Computed values

crystal & system & functional & remark & result \\
\hline
amorphous Y2O3 & reaction Y-O + HF → Y-F + H-O of one molecule with one Y-O bond, at one 2.19 Å bond picked as typical, with the attacked Y bonded to 6 O, and the leaving O to 4 Y at angles of 107°, 110° and 133° to the bond, in the product & r2SCAN+rVV10 & a learned potential made the glass; other bonds change too; the molecule falls apart with no barrier; the attacked bond doesn't fully break & Bader charge of the attacked Y 2.18 e; Bader charge of the leaving O -1.42 e; Bader charge of the molecule's F -0.85 e; Bader charge of the transferred H 0.61 e \\
Y$_2$Si$_2$O$_7$ glass & reaction Y-O + H2O → Y-OH + H-O of one molecule with one Y-O bond, at one 2.39 Å bond picked for a low transition state, with the attacked Y bonded to 8 O, and the leaving O to 1 Si and 2 Y at angles of 92° and 112° to the bond, in the product & r2SCAN+rVV10 & a learned potential made the glass; other bonds change too; the molecule falls apart with no barrier & Bader charge of the attacked Y 2.29 e; Bader charge of the leaving O -1.52 e; Bader charge of the molecule's O -1.38 e; Bader charge of the transferred H 0.67 e \\